Crystal; Space group; Theory; Computed energy band gap [eV]
hexagonal SrAgSb; P63/mmc; HSE06; 0.5